HfSi2O6 [C222], +2% uniaxial strain along [010] by HSE06@PBE => calculated E_gap 6.59 eV
rhombohedral ordered PbSe₀.₂₅Te₀.₇₅ [#166], under uniaxial strain of -3% in the [11-20] direction by rev-vdW-DF2 => E_strain 4.605 meV atom⁻¹, longitudinal stress in uniaxial tension (+) or compression (−) -1.435 GPa